{"compound": "K4AuBi", "space_group": "C2/c, No. 15", "method": "r2SCAN meta-GGA", "calculated E_g [eV]": 0.57}
{"compound": "AcIBr2", "space_group": "Cmcm, No. 63", "method": "r²SCAN+rVV10", "distance to the convex hull [meV/atom]": 5, "cohesive energy E_c [eV atom⁻¹]": 4.27, "crystallographic density D_x [g cm⁻³]": 6.30, "formation energy with SOC [eV atom⁻¹]": -2.192}
{"compound": "Pu3Ga4Al7", "space_group": "C2/m, No. 12", "method": "r2SCAN meta-GGA", "formation energy [eV atom⁻¹]": -0.42}
{"compound": "Y4Bi2AsS", "space_group": "P2/m, No. 10", "method": "r²SCAN+rVV10", "calculated E_g^SOC [eV]": 0.00}
{"compound": "SrCa5S6", "space_group": "C2/m, No. 12", "method": "r2SCAN meta-GGA", "Bader partial charge averaged over Sr sites [e]": 1.51, "Bader partial charge averaged over Ca sites [e]": 1.53, "Bader partial charge averaged over S sites [e]": -1.52}
{"compound": "Ca3ZnGa3", "space_group": "C2/m", "method": "r2SCAN meta-GGA", "stiffness matrix element C44 [GPa]": 38.0, "stiffness matrix element C55 [GPa]": 28.3, "stiffness matrix element C66 [GPa]": 31.9, "stiffness matrix element C15 [GPa]": -2.6, "stiffness matrix element C25 [GPa]": 3.0, "stiffness matrix element C35 [GPa]": 2.9}
{"compound": "Eu3O4Br", "space_group": "Cmcm", "lab value": "Eu3O4Br (orthorhombic): density 6.8 g/cm³", "method": "r2SCAN meta-GGA", "distance to the convex hull [meV/atom]": 8, "cohesive energy E_c [eV atom⁻¹]": 5.37, "crystallographic density D_x [g cm⁻³]": 6.79}
{"compound": "NaAg2CeCl6", "space_group": "P21/c, No. 14", "method": "r²SCAN+U", "saturation magnetisation μ_0M_s [T]": 0.045}